DFT results

Q: What does DFT (r2SCAN) give for cubic ScMgRuAu [F4̄3m, cubic]?
A: The magnetic moment is 0.00 μB per atom.

Q: What does DFT-PBE give for Na2AgSb [Cmcm]?
A: The magnetic moment is 0.00 μB per atom.

Q: What does DFT (r2SCAN) give for Ni3Ga3Ge4 [I4mm]?
A: The magnetic moment is 0.00 μB per atom.

Task: estimate the DFT (r2SCAN) result for orthorhombic BaVMnH₆ [Ima2, orthorhombic].
Answer: magnetic moment 0.00 μB per atom

Task: estimate the DFT (r2SCAN) result for tetragonal K₂MoO₄ [I4₁/a, tetragonal].
Answer: magnetic moment 0.00 μB per atom

Q: What does DFT (r2SCAN) give for hexagonal Li₁₁Pd₄ [P6̄m2, hexagonal]?
A: The magnetic moment is 0.00 μB per atom.

Q: What does DFT-PBE give for tetragonal Cs₂CuMnS₄ [I4̄, tetragonal]?
A: The magnetic moment is 0.25 μB per atom.

Task: estimate the DFT (r2SCAN) result for tetragonal MnFeN₂ [I4̄2d, tetragonal].
Answer: magnetic moment 0.25 μB per atom

Q: What does r2SCAN+rVV10 give for cubic PtTl₃I [Pm3̄m, cubic]?
A: The magnetic moment is 0.00 μB per atom.

Task: estimate the DFT-PBE result for tetragonal Cs₄ZrSe₄ [P4̄2₁c, tetragonal].
Answer: magnetic moment 0.00 μB per atom

Task: estimate the DFT-PBE result for ZrOSe [Pnma].
Answer: magnetic moment 0.00 μB per atom

Task: estimate the r2SCAN+U result for monoclinic CoMnFeF₆ [Cm, monoclinic].
Answer: magnetic moment 0.67 μB per atom

Q: What does DFT (r2SCAN) give for tetragonal Ta₅Re₃Ni₄ [P4/mmm, tetragonal]?
A: The magnetic moment is 0.00 μB per atom.

Q: What does r2SCAN+U give for monoclinic LiNiFeF₅ [C2/c, monoclinic]?
A: The magnetic moment is 0.00 μB per atom.

Task: estimate the DFT (r2SCAN) result for rhombohedral BaPbF₄ [R3̄m, rhombohedral].
Answer: magnetic moment 0.00 μB per atom

Task: estimate the DFT (r2SCAN) result for orthorhombic Mg(OH)F [Pnma, orthorhombic].
Answer: magnetic moment 0.00 μB per atom

Task: estimate the r2SCAN+U result for LiCrO2 [P3m1].
Answer: magnetic moment 0.00 μB per atom

Task: estimate the HSEsol result for tetragonal NaIn₃Te₄ [I422, tetragonal].
Answer: magnetic moment 0.00 μB per atom

Q: What does DFT (r2SCAN) give for cubic NaH [Pm3̄m, cubic]?
A: The magnetic moment is 0.00 μB per atom.

Q: What does DFT (r2SCAN) give for Ir3Ge7-type Mo₃Sb₇?
A: The magnetic moment is 0.00 μB per atom.

Q: What does hybrid DFT (HSE06) give for NaAgIn2S4 [P2/m]?
A: The magnetic moment is 0.00 μB per atom.

Q: What does DFT-PBE give for hexagonal LiGdTl [P6₃/mmc, hexagonal]?
A: The magnetic moment is 2.53 μB per atom.

Q: What does DFT-PBEsol give for orthorhombic Th₂Pd₂Sn [Cmmm, orthorhombic]?
A: The magnetic moment is 0.00 μB per atom.

Q: What does DFT (r2SCAN) give for Ti2Mn3Ga [C2/m]?
A: The magnetic moment is 0.00 μB per atom.

Q: What does r2SCAN+U+rVV10 give for trigonal KVMoCl₆ [P3, trigonal]?
A: The magnetic moment is 0.00 μB per atom.

Q: What does optB86b-vdW give for cubic RaPbSe₂ [Fm3̄m, cubic]?
A: The magnetic moment is 0.00 μB per atom.

Task: estimate the DFT (r2SCAN) result for orthorhombic MgRuB [Fddd, orthorhombic].
Answer: magnetic moment 0.00 μB per atom

Task: estimate the r2SCAN+U result for orthorhombic WMoI₂Br₄ [Pmma, orthorhombic].
Answer: magnetic moment 0.00 μB per atom

Task: estimate the DFT-PBE result for tetragonal KFe₂Ni₄Se₂ [P4/mmm, tetragonal].
Answer: magnetic moment 0.00 μB per atom

Task: estimate the DFT (r2SCAN) result for orthorhombic BaPtCd [Pnma, orthorhombic].
Answer: magnetic moment 0.00 μB per atom

Q: What does DFT (r2SCAN) give for orthorhombic Y₂NiSn₆ [Cmmm, orthorhombic]?
A: The magnetic moment is 0.00 μB per atom.

Task: estimate the DFT (r2SCAN) result for tetragonal Tl₃BaCl₅ [I4/mmm, tetragonal].
Answer: magnetic moment 0.00 μB per atom